* Dy₁₂Ge₅S₂₈ [P1]: r²SCANh (remark: 4f levels left out) theoretical energy gap including spin-orbit interaction 1.95 eV